{"formula": "SbSeCl", "sg": "R-3m, #166", "case": "sheet, 2-layer-thick film", "xc": "r2SCAN+D4", "cleavage energy [J/m2]": 0.23}
{"formula": "Pt3TeS5", "sg": "Cm, #8", "case": "sheet, 2-layer-thick film", "xc": "r2SCAN+D3(BJ)", "cleavage energy [J/m2]": 0.48}
{"formula": "Li2SeI6", "sg": "R-3, #148", "case": "sheet, 2-layer-thick film", "xc": "MACE-MPA-0+D3(BJ) (machine-learned potential)", "cleavage energy [J/m2]": 0.22}
{"formula": "WMoS2Te2", "sg": "P2/m", "case": "sheet, 3 layers", "xc": "HSE06+D3", "cleavage energy [J/m2]": 0.39}